Crystal & Symmetry & System & Method & Remark & Result \\
\hline
RuNiCu$_{8}$Al$_{2}$ & P3m1, trigonal & neutral Ru-on-Cu antisite (Ru$_{\mathrm{Cu}}$) (site 8 of 8), 36 atoms per supercell, pure elements as reference & optB88-vdW & doubtful: it includes the strain energy of another functional's geometry & formation energy 0.07 eV \\
FePt$_{2}$Zn & P4/mmm, tetragonal & (110) face, d$_{slab}$ = 5.9 Å & PBEsol+DMFT & - & largest screened d-shell local moment in the paramagnetic phase 2.908 Bohr magnetons; largest instantaneous d-electron local moment 3.033 Bohr magnetons \\
MgCd$_{2}$S$_{2}$Se & Imm2, orthorhombic & (100) face, d$_{slab}$ = 10.4 Å & DFT-PBEsol & - & electron affinity 4.19 eV \\
La$_{2}$Ni$_{2}$GeSi & P4mm, tetragonal & Zn incorporated on the Si sublattice (Zn$_{\mathrm{Si}}$), 1-in-4 replacement & PET-OMAD-S (machine-learned potential) & - & substitution energy 1.07 eV \\
CsRbH$_{2}$Cl$_{4}$ & I422, tetragonal & - & vdW-DF-cx & - & calculated E$_{g}$ 5.81 eV \\
Li$_{2}$B$_{2}$S$_{5}$ & Cmcm, orthorhombic & C incorporated on the B sublattice (C$_{\mathrm{B}}$), 1-in-8 replacement & DFT-HSE06 & - & substitution energy 3.37 eV \\
MgPb2SSe2 & P3m1 & neutral Mg vacancy, 24-atom cell & DFT-HSE06 & - & calculated maximum gap around the Fermi energy 0.508 eV; calculated E$_{gap}$ (HOMO-LUMO) 0.132 eV \\
YbNi$_{2}$B$_{2}$C & I4/mmm, tetragonal & - & HSEsol & - & density of states within about 0.4 eV of the Fermi energy 0.232 states/eV per atom \\
Y$_{5}$HfP$_{6}$ & C2/m, monoclinic & (010) face, d$_{slab}$ = 17.6 Å & DFT-r2SCAN & - & average nearest-neighbor distance ⟨d$_{NN}$⟩ 2.719 Å; film thickness measured between the outermost atomic centers 15.77 Å; minimum interatomic distance 2.638 Å \\
Ga4SeS3 & P-6m2 & Ge substituting for Ga (site 4 of 4), 1 in 24 & HSE06+D3(BJ) & doubtful & net magnetic moment of the simulation cell (spin only) 1 Bohr magnetons \\
Nb$_{2}$WReSe$_{8}$ & Pmm2, orthorhombic & Sb incorporated on the Se sublattice (Sb$_{\mathrm{Se}}$) (site 3 of 4), 1-in-16 replacement & HSE06+D3(BJ) & doubtful: it includes the strain energy of another functional's geometry & substitution energy 0.97 eV \\
Y$_{3}$CoTe & P2$_{1}$/m, monoclinic & - & DFT-r2SCAN & - & density of states within about 0.2 eV of the Fermi energy 0.634 states/eV per atom \\
AgCdInS$_{3}$ & Cm, monoclinic & (010) face, d$_{slab}$ = 4.1 Å & r2SCAN+D3(BJ)+SOC & doubtful: it includes the strain energy of another functional's geometry & surface energy σ 0.47 J m⁻² \\
GaAlSeS & P3m1, trigonal & two-dimensional structure, 4-layer slab & r2SCAN+D3(BJ) & - & calculated lowest direct bandgap 1.317 eV \\
ZnInGaSnN$_{4}$ & Pm, monoclinic & - & M06-SX & - & calculated E$_{g}$ 0.95 eV \\
CdZn$_{2}$S$_{3}$ & Imm2, orthorhombic & (100) face, d$_{slab}$ = 5.8 Å & DFT-PBEsol & - & electron affinity 3.80 eV \\